At the rev-vdW-DF2 on r2SCAN+rVV10 geometries level, one Kr atom in Si₃₆F₈O₆₈ model of FSG (SiOF) containing 7 atom % F (at one cell's lowest site, centred 3.19 Å from the nearest atom of the undisturbed glass, closest contact Kr to O 3.27 Å) (remark: not checked against measurements; the glass is a bond-switching model) shows a solution energy E_sol (gas-phase reference, negative = bound) of -0.25 eV.
According to HSE06 on r2SCAN geometries (VASP), Si substituting for As at the (111) coherent twin boundary in boron monoarsenide in F-43m, no. 216 (a rotation twin, charge -1) (remark: not checked against measurements; uncertain by about 0.005 eV from the potential step across the fault) has a dopant segregation energy at the site closest to the fault plane, taken from the side of the polar fault with the lower dopant energy, negative values meaning segregation is favored of 0.006 eV and a dopant segregation energy at the most favorable site near the fault, taken from the side of the polar fault with the lower dopant energy, negative values meaning segregation is favored of -0.008 eV.
At the HSE06 on r2SCAN+rVV10 geometries level, P42/nmc tetragonal ZrO₂, Mg on 3.12% of cation sites, compensating O vacancies on 1.56% of O sites (clamped to the polar phase's (001) plane at 0% biaxial strain, in its own lowest orientation, one quasi-random Zr31MgO63 cell) (remark: the same calculation in r2SCAN+rVV10 missed its lab check) shows a film energy relative to the polar orthorhombic phase (Pca2_1) film of 27.8 meV per formula unit.
At the transition-state theory on optB88-vdW//r2SCAN+rVV10 level, the reaction [C2H5O]* + MoO2Cl2 → Cl* + [C2H5O]MoO2Cl at a full inhibitor layer of ethanol (bound by EtOH → C2H5O* + ½ H2; 4.7 per nm²) on bare Cu(111) slab (1.48 nm² cell, gas at 10 Pa) (remark: not checked against measurements; a higher saddle may lie on the way; with estimated vibrations) shows a log10 of the site-normalized net reaction rate in s⁻¹ at 250 °C, with competing channels neglected of 4.2, a log10 of the site-normalized net reaction rate in s⁻¹ at 400 °C, with competing channels neglected of 4.2 and a log10 of the site-normalized net reaction rate in s⁻¹ at 550 °C, with competing channels neglected of 4.1.
At the harmonic transition-state theory on rev-vdW-DF2 level, the loss of one H atom from adsorbed CHCHCHCHCH to the Mo(110) surface, leaving CHCHCCHCH* and H* (remark: this method missed its lab check on barriers) shows a lg(k_fwd/s⁻¹) at 200 °C of 10.5, a lg(k_fwd/s⁻¹) at 300 °C of 11.0, a lg(k_fwd/s⁻¹) at 400 °C of 11.4 and a log10 of the site-normalized backward rate constant in s⁻¹ at unit coverages, 300 °C of 5.6.
At the r2SCAN on HSE06 geometries level, the boron–boron complex (B(Ga)–B(Ga)) in hexagonal gallium(III) nitride (charge +1, spin 1/2, about C1 symmetry, nucleus: Ga with 4 N at 1.94 to 2.00 Å, 3.26 Å from the atom with the most spin) (remark: the isotropic part lacks core polarization; in a test radical the isotropic part was over 25% off the all-electron value) shows an A_iso(⁶⁹Ga) of -11.4 MHz and an axial hyperfine coupling constant b of ⁶⁹Ga (with A∥ = a + 2b) of 0.71 MHz.
According to DFT (PBEsol), a single silicon atom adsorbed on the Os/Si-terminated (110) face of OsSi in the CsCl structure (ideal cut) (remark: not checked against measurements; this ideal face wouldn't be stable in equilibrium) has an effective formation energy E_f,eff at T = 300 °C, referenced to the stoichiometric bulk of 0.30 eV.
At the r2SCAN with a full core hole level, an O atom (neighbours Ga at 1.88 Å (which has 5 O), Zn at 1.97 Å (4 O), Zn at 2.12 Å (4 O), Zn at 2.13 Å (4 O)) in amorphous InGaZnO4 (cooled at 3 K/ps) (defect-free, quenched sample 1, 1 eV broadening, energy scale calibrated to ZnO's measured peak) (remark: such values missed their lab check; a learned potential made the glass) shows an oxygen K-edge XAS onset (0.25 Mb cross-section threshold) of 532.43 eV, a center of mass of the O K-edge XAS spectrum between 528 and 548 eV of 538.50 eV, an oxygen K-edge absorption peak energy (1st of 3 peaks) of 534.3 eV, an energy position of oxygen K-edge XANES peak 2 of 3 of 537.7 eV and an O K-edge XAS peak energy E_peak (3rd of 3) of 543.4 eV.
According to B3LYP-D4/C-PCM, the second activated complex formed as H₃PO₄ splits the aluminum–oxygen bond of AlF₂(H₂O)-OAl(OH)₂(H₂O) (a cluster mimicking Al₂O₃) in aqueous solution (3 further explicit waters, etchant at 1 mol/L, a path on which the metal first binds the new group; at this point: Al-O breaks) has a length of the Al–O bond to the leaving group of 2.609 angstrom and a magnitude of the imaginary frequency ν‡ of 138 1/cm.
At the r2SCAN+rVV10 level, polar orthorhombic (Pca21) Hf0.5Zr0.5O2 with Al on 12.5% of the cation sites and Ta on 12.5% of the cation sites (stress-free, one quasi-random Hf12Zr12Al4Ta4O64 cell, single domain, axis 1 the long one and 3 along the polarization as counted from fluorite) (remark: not checked against measurements; uncertain, as one strain is very soft; functionals disagree widely) shows a piezoelectric strain constant d33 of -4.5 pm/V.
At the B2GP-PLYP-D3(BJ)//ωB97X-D3(BJ) level, the splitting of IO(g) into atomic oxygen and atomic iodine (remark: not checked against measurements) shows a bond dissociation energy at 0 K of 2.03 eV.
At the ωB97M-V/SMD//B3LYP-D4 level, the process Si(OH)₃(CH₃) + NH₂OH → CH₄ + Si(OH)₃(ONH₂) in the aqueous phase (undissociated molecules at 1 mol/L in pure water, no explicit solvent) (remark: checked against only a few measurements) shows a Gibbs free energy of reaction at 25 °C of -85.2 kJ mol⁻¹ and an electronic reaction energy of -86.6 kJ mol⁻¹.
According to r2SCAN+rVV10, a lone antimony (Sb) atom on free-standing monolayer h-BN with a six-atom vacancy (one ring) singly H-terminated at each of 6 rim atoms (at the transition state for passing through) has a distance from the sheet's mid-plane of 0.91 angstrom, a Bader partial charge of antimony of 0.33 e, a Sb magnetic moment (Hirshfeld) of 0.78 μB, a total magnetization of 1 μB, a distance of closest approach between Sb and B atoms of 2.31 angstrom and an E_def of the sheet of 2.70 eV.
At the HISS level, nitrogen vacancy near the Si₄O₅N₂/Si(001) interface (1.9 Å into the amorphous Si4O5N2 from interface 2, at a site bonded to 3 Si) (remark: one site in one model; one charge is only metastable; a lower state of another sort isn't counted; the same calculation in HSE06 missed its lab check) shows an energy of the 0/-1 charge transition level above the valence-band maximum of silicon of 1.76 eV.
According to PBE0-D3(BJ)//ωB97X-D3(BJ), the gas-phase dissociative electron attachment e⁻ + RuMeCl → RuMe + Cl⁻ (remark: not checked against measurements; a ground state's spin is unsure) has a 0 K thermochemical threshold energy of 0.18 eV.
According to DD-PBE0, F occupying the oxygen site in a-Ga₂O₃ (remark: a learned potential made the glass; not checked against measurements) has a SD over sites of the energy of incorporation from ½F₂ into an existing oxygen vacancy (charge 0 before, +1 after, Fermi level at the conduction band edge) of 0.29 eV and a SD over sites of the energy of incorporation from ½F₂ into an existing oxygen vacancy (charge +2 before, +1 after, Fermi level at the conduction band edge) of 0.59 eV.
At the r2SCAN+rVV10 level, an O atom (in CH3O3S, which has no bond to the surface; bonded to S; accepting an H bond from O; one of 2 alike) of reacted MeSO3H (split into CH3O3S (with no bond to the surface) and H (on O)) on α-Al₂O₃ (0001) (hydroxylated, bridging OH: 15.3 nm⁻²) (coverage 0.73 per nm²) (remark: other products may be lower) shows an O–S bond length of 1.45 angstrom, a d(H···A) of the H-bond accepted from O of 1.90 angstrom and a z − z(top heavy atom of the adsorbate-free surface) of 2.8 angstrom.
At the rev-vdW-DF2 level, SiMe3(OEt) adsorbed on bare θ-TaN(0001), ending in Ta (coverage 1.12 per nm², intact) (remark: the same calculation in r2SCAN+rVV10 missed its lab check; the surface is metastable, as it has a lower form; at best metastable, as a reacted form is lower in r2SCAN+rVV10) shows a ΔE_ads (negative means binding) of -0.83 eV.
According to r2SCAN + Boltzmann transport with electron-phonon scattering, ε-HfH2 in I4/mmm (remark: this method missed its lab check) has an electrical resistivity due to phonon scattering at 295 K, current along a of 13.0 micro-ohm cm, a phonon-limited electrical resistivity along c at 295 K of 13.3 micro-ohm cm, a resistivity due to phonon scattering at T = 295 K (1/σ_avg, with σ averaged over directions) of 13.1 micro-ohm cm and an electron mean free path λ at 295 K, from the ρλ product and the phonon-limited resistivity of 14.2 nm.
According to LC-ωPBE-D3(BJ)/SMD//B3LYP-D4, the aqueous oxidation of the Si-Si bond of Si(SiH3)(NH2)(OH)-SiH3 (a cluster model of silicon with nitrogen) by peracetic acid (3 further explicit waters, etchant at 1 mol/L, multistep oxidation) (remark: this method missed its lab check) has a relative Gibbs energy of the pre-reactive complex (25 °C, separated reactants as zero) of 20.4 kJ mol⁻¹, a ΔG_TS1 relative to the sum of the isolated reactants (Si–O bond making, T = 25 °C) of 44.7 kJ mol⁻¹, a ΔG of the adduct intermediate with respect to the separate reactants at 25 °C of -6.1 kJ mol⁻¹, a Gibbs energy of the second transition state relative to the separated reactants (2 Si-O bonds form, Si-Si breaks and O-O breaks, 25 °C) of 47.2 kJ/mol and a Gibbs free energy of the product complex relative to the separated reactants at 25 °C of -544.2 kJ mol⁻¹.
At the RPBE//r2SCAN+rVV10 level, the reaction HF(g) → HF(surface, split or whole) on a-Si₃N₄ with mixed NH₂/NH termination (restructured, HF uptake of 6.9 molecules nm⁻²) (1.16 nm² cell) (remark: not checked against measurements; a rebuilt layer, which a real surface needn't reach; its edge-sharing tetrahedra may be unusually reactive; one patch of a glass that a learned potential made) shows an avg. reaction energy, zero to current coverage of -1.48 eV and an average ΔE of reaction over the coverage range from 5.2 per nm² to the present coverage of -0.99 eV.
At the rev-vdW-DF2 level, the H in-diffusion saddle point for the Si termination of CoSi₂(111) (2.0 H atoms/nm², between its most stable site up to 2.58 Å deep and that 2.58 to 5.16 Å deep) shows a largest shift in a host atom's position of 0.41 angstrom and a host-lattice distortion energy E_dist of 0.59 eV.
At the CCSD(T)//ωB97X-D3(BJ) level, the gas-phase dissociation ZnMe(GeH3) → ZnMe + GeH3 (remark: not checked against measurements) shows a bond dissociation energy at 0 K of 2.98 eV.
According to ωB97X-D3(BJ), the transition state of the gas-phase protolysis Zn(C2H5)2 + HI → Zn(C2H5)I + C2H6 (singlet path) has a magnitude of ν_imag of 772 1/cm, a Zn–H distance for the extra bond between the two reactants of 1.88 angstrom, a MBO(Zn–H) for the additional bond between reactants 1 and 2 of 0.13 and an overall charge on the first reactant's atoms by Hirshfeld (stockholder) partitioning of 0.11 e.
According to DFT (r2SCAN), the phosphorus–oxygen complex (P(Si)–Oᵢ) in 4H-carborundum in P6₃mc, no. 186 (4H polytype, charge +1, C1 symmetry, atom: the defect's P, with 4 C as neighbours) (remark: the defect has a further local mode, which wasn't calculated) has an on-site force constant along the stiffest axis (all other atoms fixed) of 36.3 eV/Å², an on-site force constant along the intermediate principal axis (all other atoms fixed) of 32.8 eV/Å² and an on-site force constant along the softest direction (all other atoms fixed) of 30.0 eV/Å².
At the r2SCAN on r2SCAN+rVV10 geometries level, intact adsorbed Zr(NEtMe)4 on amorphous SiO₂ surface with Si-CH₃ species at an areal density of 4.1 nm⁻² (coverage 0.69 per nm²) (remark: one small patch, and a learned potential made the glass) shows a ΔVL on adsorption with respect to the adsorbate-free substrate of 0.10 eV.
According to HSE06 ΔSCF on r2SCAN geometries, the O atom (of those within 4 Å) whose 1s level changes most at an O vacancy holding one H (charge +1) in amorphous ternary oxide containing indium and gallium in a mole ratio of 2 to 1 (remark: not checked against measurements; a learned potential made the glass; some sites include a lasting rearrangement of the glass) has a 1-sigma scatter of the oxygen 1s core-electron binding energy shift (ΔCEBE) across 5 sites of 0.45 eV.
According to scalar-relativistic MP2, an isolated pair of neutral Na and Y atoms (lowest electronic state found, head-on collision, by centre-of-mass energy) (remark: not checked against measurements) has a distance of closest approach at 1000 eV of 0.4808 angstrom and a distance of closest approach at 3000 eV of 0.3134 angstrom.
According to a mean-field microkinetic model on RPBE//rev-vdW-DF2 (worse than guessing on published processes), the Ru(butadiene)(ethylbenzene)/N₂H₄ thermal ALD process for Ru on Ru(10-15) (doses: 10 Pa for 2 s then 100 Pa for 10 s, with 5 s purges, PhEt: ethylbenzene) (remark: this model missed its lab check; every site acts as a step edge in the model; the precursor already loosens a ligand as it lands; the model has no sink for the precursor's carbon, so any that stays limits growth; no growth of Ru, with solid C favoured; that may be false, as this functional puts deposition too far uphill) has a net growth per cycle (GPC) of Ru at 100 °C of 0.00 atoms/nm².
According to ωB97M-V//ωB97X-D3(BJ), the formation of the loosely bound complex InCl(OH₂)⁻ and a free Cl atom by DEA to InCl₂(OH₂) in the gas phase (remark: not checked against measurements) has a 0 K thermochemical threshold energy of 1.66 eV.
At the HSE06 on r2SCAN+rVV10 geometries level, a freestanding polar orthorhombic (Pmn2_1) HfO₂ (101) slab with 6 cation layers (indexed on a 3.4 × 5.1 × 3.8 Å cell, with 1 × (OH⁻ added on the positive face and H⁺ added on the negative face) per 26 Å² cell, faces named by its polarization as cut) (remark: not checked against measurements; the film left that phase as it relaxed, and what it became depends on the search; rough, as the bare film leaves this phase) shows an E(products) − E(reactants) per pair of charges put on the faces when the bare slab takes up H₂O of 0.509 eV.
According to r2SCAN+rVV10, one HCl molecule in hydrogenated amorphous silicon carbide (SiC:H) with 42% H (modelled as Si40C44H60) (at one cell's lowest site, centred 2.29 Å from the nearest atom of the undisturbed glass, closest contact H to C 1.70 Å) (remark: not checked against measurements; the glass is a bond-switching model; for the intact gas, which may also react with the glass) has a solution energy E_sol (gas-phase reference, negative = bound) of -0.13 eV and a zero-point vibrational energy (ZPVE) correction to the solution energy of 0.05 eV.